DFT results

* zinc-blende ZnTe: a photodiode's simulation (drift-diffusion, with HSE06's gap and AMSET on r2SCAN's bands) (remark: for evenly absorbed light, since the calculation absorbs none) bandwidth (BW) as a photodiode 35.11 GHz, photocurrent density at saturation 8492.6 A/cm²
* W6Fe7 [R-3m]: Meep, on r2SCAN ER of the wire-grid polarizer (WGP) at 193 nm 17.6 dB, TM transmittance of the wire-grid polarizer at 193 nm 35 %
* alpha-MnMoO4: r2SCAN+U+rVV10, with HSE06's ε∞ maximum phonon frequency ω_max at Γ (with NAC) 995 cm-1, static birefringence 0.097
* barium oxide (BaO3) [Aea2]: a model fitted to full electron-phonon transport (PBEsol, on bands fitted to HSE06's, with spin-orbit coupling) optimal orientation-averaged n-type S²σ from a model fitted to full e-ph matrix elements 1.1 μW/(cm K²)
* ZnInAsSe [Pmn2_1]: r2SCAN+rVV10 formation energy per atom -0.56 eV per atom
* AgIn2SbTe2 [I-4m2]: r2SCAN (remark: without spin-orbit coupling) theoretical energy gap 0.08 eV
* tantalum tungsten boride (TaWB) [P4/mbm]: r2SCAN ρ 16.10 g/cm^3, decomposition energy ΔEd (compound minus competing phases) 133 meV/atom, cohesion energy 7.85 eV per atom, total DOS at the Fermi energy 0.31 per eV per atom
* cadmium titanium nitride (CdTi3N2) [P6_3/mmc]: r2SCAN proportion of the positive part of the thermal expansion coefficient α at 300 K cancelled by phonons with Grüneisen parameter γ < 0, from the r2SCAN functional 0.00 %, r2SCAN full-QHA average linear CTE at 300 K 8.1 ×10⁻⁶ K⁻¹
* scandium copper silicide (ScCu6Si2) [P-3m1]: r2SCAN, with independent particles extinction coefficient κ of the film at a wavelength of 193 nm 1.89, Re(ñ) of the film at 193 nm 1.52
* silver indium selenide (AgIn5Se8) [P-42m]: r2SCAN with independent particles and HSE06's gap, at long wavelengths static birefringence Δn (IPA) 0.034, n(0) (IPA) 2.66
* strontium cobalt oxide (Sr2CoO3) [Immm]: r2SCAN theoretical energy gap 0.00 eV
* platinum germanide (Pt5Ge) [C2/m], (110) slab: r2SCAN work function Φ 5.41 eV
* calcium mercury zinc sulfide (Ca2HgZnS4) [I-42m]: r2SCAN ρ 3.72 g/cm^3, decomposition energy ΔEd (compound minus competing phases) 216 meV/atom, cohesion energy 3.55 eV per atom
* SnS [Cmc21], (010) surface: r2SCAN+rVV10 VBM depth below vacuum 4.83 eV; vs lab value: SnS (Pnma): ionisation energy 4.71 eV (single crystal, 300 K, XPS)
* strontium rhodium oxide (Sr3Rh2O7) [I4/mmm]: r2SCAN width of the spectral range with hyperbolic behavior 0.68 eV, C* value in CIELAB colour space 5, lightness index L* 59, a* (redness/greenness) -4, CIELAB yellow-blue coordinate b* 3, smallest principal value of ħω_p 0.29 eV
* orthorhombic BeSiN2 [Pna21]: strained cells' stresses (r2SCAN) AMSET input longitudinal modulus 484 GPa
* ZnIn2SeS3 [P1]: r2SCAN formation energy per atom -0.80 eV per atom
* scandium rhodium germanide (ScRh3Ge2) [P6_3/mmc]: r2SCAN theoretical energy gap 0.00 eV
* α-Al2O3 [R-3c]: Boltzmann equation in r2SCAN fractional contribution of intermode tunnelling to κph at T = 300 K from the phonon Boltzmann equation in r2SCAN 2.00 %, ratio of maximum to minimum directional lattice thermal conductivity at 300 K from the Boltzmann transport equation with the r2SCAN functional 1.10, smallest principal value of the lattice thermal conductivity tensor at 300 K from the Boltzmann transport equation with r²SCAN 34.67 W/m-K, average phonon broadening relative to mode frequency at 300 K from the BTE with the r2SCAN functional 0.70 %, average lattice thermal conductivity at 300 K (r2SCAN) 35.85 W/m-K; vs lab value: thermal conductivity 40 W/(m K) (α, approximate)
* Mo2TeSe3 [Pbcm], temperature: 300: r2SCAN+rVV10 κL along the highest-κ direction at 300 K (r2SCAN, BTE) 32.76 W/m-K, average lattice thermal conductivity κL at 300 K without isotope scattering (Boltzmann transport equation, r2SCAN) 22.76 W/m-K, four-phonon contribution to the total scattering rate of heat-carrying phonons at 300 K (BTE, r2SCAN) 1.6 %, Λ50 at 300 K (phonon BTE, r2SCAN) 175.3 nm, BTE-calculated LTC along the a axis at 300 K using r2SCAN 32.76 W/m-K, b-axis κl at T = 300 K obtained by solving the BTE with the r²SCAN functional 2.05 W/m-K
* perovskite BiRhO3: r2SCAN formation energy per atom -1.07 eV per atom
* KNaLaTaO5 [P4/nmm]: r2SCAN K0 80 GPa
* Cu4(SO4)Te [P2_13]: r2SCAN net magnetic moment μ 0.00 Bohr magnetons per atom
* rubidium cadmium chloride (Rb4CdCl6) [R-3c]: strained cells' levels (r2SCAN, without spin-orbit coupling) hole deformation potential 0.8 eV